First-principles data

Calculations on SiMe3(OH) adsorbed on amorphous SiO2 with 4.1 OH per nm² (0.69 intact molecules per nm²) with rev-vdW-DF2//r2SCAN+rVV10 (remark: the same calculation in r2SCAN+rVV10 missed its lab check; one small patch, and a learned potential made the glass; the surface is metastable, as it has a lower form) yield an adsorption energy (negative if bound) of -1.09 eV.
With RPBE-D3//r2SCAN+rVV10, we obtain for HCHO adsorbate on Si(111) with a complete Si–H termination layer (0.87 intact molecules per nm²) (remark: not checked against measurements) an adsorption energy (negative if bound) of -0.15 eV.
With RPBE-D3//r2SCAN+rVV10, we obtain for SOCl₂/hydroxylated m-HfO₂(-111), OH density 2.3 nm⁻² terminal and 2.3 nm⁻² bridging (0.76 intact molecules per nm²) (remark: not checked against measurements; partly dissociated, with a bond stretched by over 18%; at best metastable, as a reacted form is lower in r2SCAN+rVV10) an adsorption energy (negative if bound) of -0.81 eV.
With RPBE-D3//r2SCAN+rVV10, we obtain for [AlMe2(OiPr)]2 adsorbed on hydroxylated α-Al2O3(0001), with 15.3 bridging OH per nm² (0.73 intact molecules per nm²) (remark: not checked against measurements) an adsorption energy (negative if bound) of -0.98 eV.